Calculations on interstitial O near the interface of monoclinic ZrO2(001) on amorphous SiO2 (3.6 Å into the monoclinic ZrO2 from interface 1, bonded to 1 O + 3 Zr at charge +2, bonded to 3 Zr at charge -2) with r2SCAN meta-GGA (remark: one site in one model; the defect moves or rebonds away from this site; its depth differs with its charge; the same calculation in HSE06 missed its lab check) yield a height of the +2/0 charge-state transition level above the valence band maximum of monoclinic ZrO₂ of 0.72 eV.